- otherwise H-terminated 4H-SiC(0001) with bilayer steps, reaction B(CH3)3(g) → B(CH3)2* + CH3* (dissociative adsorption) at two neighbouring atoms of a step's edge (bare C and bare C), periodic surface cell, 2.62 nm²: RPBE//r2SCAN+rVV10 (remark: not checked against measurements) adsorption energy of the reactant before it reacts (negative values mean binding) 0.20 eV, reaction energy ΔE, separated reactants → product -1.17 eV
- hydroxylated β-Ga₂O₃(010) with 5.8 terminal and 5.8 bridging OH/nm², reaction O-H* + HfCl4 → O-HfCl3* + HCl (first ligand exchange), periodic surface cell, 1.37 nm²: RPBE//r2SCAN+rVV10 (remark: not checked against measurements) adsorption energy of the reactant before it reacts (negative values mean binding) -0.87 eV, reaction energy ΔE, separated reactants → separated products 0.24 eV, reaction energy from separated reactants to separated products, best site found -0.49 eV, ΔE_rxn from the separated reactants to the adsorbed products, prior to desorption 0.69 eV, E_des of the gaseous product -0.45 eV
- Si(001)-(2×1):Cl, reaction BH3(g) + Cl* → BH2* + HCl(g) (exchange with a surface group; the two bonds swap partners) at a surface Ge atom next to Si, slab area 2.36 nm² per cell: RPBE//r2SCAN+rVV10 (remark: not checked against measurements) ΔE_ads of the pre-reaction complex (negative when bound) 0.13 eV, overall reaction energy ΔE (isolated reactants → isolated products) 0.33 eV, energy of the adsorbed products relative to the separated reactants, prior to desorption 0.45 eV, desorption energy E_des of the gaseous product -0.12 eV
- adsorbate-free β-Si₃N₄(0001), etch step *Si + *NH2 + HF(g) → *Si-F + NH3(g) (HF turning NH2 into NH3; once the site has reacted with 2 HF), supercell cross-section 1.50 nm²: r2SCAN+rVV10 (remark: not checked against measurements; the surface is metastable, as it has a lower form) ΔE_ads prior to reaction (< 0 when bound) -0.76 eV
- mono-H-terminated Si(100)-(2×1) (one H bonded to each dimer atom), etch step Cl2(g) → Cl (on a further Si) + Cl (on the site's own Si and its neighbour Si), with the surface's Si-Si parted (the first reaction of Cl2 near the Si-H end group's bond of (*Si)2(*SiH)SiH), 1.18 nm^2 surface supercell: RPBE//r2SCAN+rVV10 (remark: not checked against measurements) ΔE_ads before reaction (negative if bound) 0.10 eV, ΔE_rxn (separated reactants → product) -0.77 eV
- clean bixbyite In₂O₃(111), ligand transfer O* + NbCl5 → O-NbCl4* + Cl*, which hands Cl to a top In atom (originally bonded to 5 O), 1.78 nm^2 surface supercell: HSE06-D3(BJ)//r2SCAN+rVV10 (remark: not checked against measurements) ΔE_ads before reaction (negative if bound) -3.12 eV
- fluorinated wurtzite ZnO(10-10), with 11.9 F per nm², ligand transfer F* + In(CH3)3 → CH3* + InF(CH3)2, which hands CH3 to a top Zn atom (originally bonded to 4 F and 1 O), 1.34 nm² cell: RPBE//r2SCAN+rVV10 (remark: not checked against measurements; the surface is metastable, as it has a lower form) ΔE_ads before reaction (negative if bound) 0.27 eV, overall reaction energy, separated reactants to separated products 0.36 eV, ΔE_rxn (separated reactants → adsorbed products, before desorption) -0.22 eV, desorption energy (E_des) of the gas-phase product 0.59 eV, energy change of reaction at infinite separation of reactants and products, using the lowest-energy form of the surface found -0.07 eV
- α-cristobalite SiO2(101) with 4.9 single silanols per nm², reaction O-Hf(NEtMe)3* + glycol → O-Hf(NEtMe)2(OCH2CH2OH)* + HNEtMe (co-reactant's ligand exchange; following O-H* + Hf(NEtMe)4 → O-Hf(NEtMe)3* + HNEtMe; the grafted Hf is bonded to one O and one OH of the surface), 1.63 nm² cell: r2SCAN+rVV10 (remark: not checked against measurements) adsorption energy of the reactant before it reacts (negative values mean binding) -1.06 eV, reaction energy ΔE, separated reactants → separated products -0.95 eV, reaction energy from separated reactants to separated products, best site found -1.33 eV, ΔE_rxn from the separated reactants to the adsorbed products, prior to desorption -1.88 eV, E_des of the gaseous product 0.93 eV